Calculated properties

[r²SCAN] HfPd2Au6 in C2/m: real permittivity ε′ at 633 nm = -0.57, imaginary part of the dielectric function at 633 nm = 19